First-principles data

| Formula | Case | Functional | Remark | Quadrupole coupling C_Q of ¹⁷O [MHz] |
|---|---|---|---|---|
| amorphous InGaZnO<sub>4</sub> (a-InGaZnO<sub>4</sub>) | O atom (bonded to 1 In, 1 Ga and 1 Zn; 2.88 Å from the defect) at an O vacancy holding one H (charge +1; as H on metal; the missing O was bonded to 2 In, 1 Ga and 1 Zn; nearest metals Ga at 2.0 Å, In at 2.3 Å, Zn at 2.3 Å, In at 2.4 Å and Zn at 3.3 Å) | HSE06 on r²SCAN geometries | such values missed their lab check; a learned potential made the glass | 4.45 |